Calculated properties

crystal  system  method  remark  result
Hf on Al's site near the interface of amorphous HfO2 on amorphous Al2O3  2.1 Å into the amorphous Al2O3 from interface 1, at a site bonded to 5 O  HSE06  one site in one model  net spin magnetic moment in charge state +1 0.00 μB; nearest-neighbor distance of the Hf atom, to O, charge state +1 1.970 Å; IAO atomic charge of Hf for the defect in charge state +1 1.66 e
near-interface H interstitial in GeO$_{2}$/Ge(111)  Δz = 2.9 Å into Ge from interface 1, 1 Ge bonded in the +1 state, 1 Ge in the -1 state  HSE06  one site in one model  net spin magnetic moment in charge state 0 1 μB; nearest-neighbor distance of the H atom, to Ge, charge state 0 1.556 Å; IAO atomic charge of H for the defect in charge state 0 -0.08 e; largest local magnetic moment by Hirshfeld analysis, on Ge, charge state 0 0.49 μB
nitrogen vacancy with an added fluorine atom near the interface of Si$_{3}$N$_{4}$ deposited on the polar faces of Al$_{0.25}$Ga$_{0.75}$N  site in Al$_{0.25}$Ga$_{0.75}$N, distance to interface 1 = 1.4 Å, Al$_{0.25}$Ga$_{0.75}$N(0001) metal face next to Si$_{3}$N$_{4}$  HSE06  one site in one model  net spin magnetic moment in charge state +1 1 μB; nearest-neighbor distance of the F atom, to Ga, charge state +1 1.988 Å; IAO atomic charge of F for the defect in charge state +1 -0.43 e; largest local magnetic moment by Hirshfeld analysis, on Ga, charge state +1 0.34 μB
Si on C's site near the interface of nitrided SiO2 on the polar faces of 4H-SiC  0.7 Å into the 4H-SiC from interface 1, the Si face, (0001), of 4H-SiC against nitrided SiO2, at a site bonded to 4 Si  HSE06  one site in one model  net spin magnetic moment in charge state +1 1 μB; nearest-neighbor distance of the Si atom, to C, charge state +1 1.873 Å; IAO atomic charge of Si for the defect in charge state +1 0.84 e; largest local magnetic moment by Hirshfeld analysis, on Si, charge state +1 0.61 μB
near-interface Si vacancy in Si$_{3}$N$_{4}$/Si(001)  3.8 Å deep on the Si side of interface 1, 4 Si bonds at the site  HSE06  one site in one model  net spin magnetic moment in charge state +1 1 μB; d$_{min}$(Si–Si) across the vacancy, q = +1 2.78 Å; largest local magnetic moment by Hirshfeld analysis, on Si, charge state +1 0.44 μB
O vacancy with added N near the amorphous ZrO$_{2}$/amorphous Al$_{2}$O$_{3}$ interface  at a depth of 0.1 Å in amorphous Al$_{2}$O$_{3}$ from interface 1  HSE06  one site in one model  net spin magnetic moment in charge state 0 1 μB; nearest-neighbor distance of the N atom, to Al, charge state 0 1.862 Å; IAO atomic charge of N for the defect in charge state 0 -0.75 e; largest local magnetic moment by Hirshfeld analysis, on N, charge state 0 0.75 μB
N_O + H near the interface of amorphous SiO$_{2}$ on amorphous InGaZnO$_{4}$  at a depth of 1.3 Å in amorphous InGaZnO$_{4}$ from interface 1  HSE06  one site in one model; the passivant doesn't stay bonded at the defect  net spin magnetic moment in charge state +3 1 μB; largest local magnetic moment by Hirshfeld analysis, on N, charge state +3 0.52 μB
W_Ga + F near the interface of amorphous HfO$_{2}$ on amorphous InGaZnO$_{4}$  at a depth of 1.4 Å in amorphous InGaZnO$_{4}$ from interface 1  HSE06  one site in one model  net spin magnetic moment in charge state +2 0.00 μB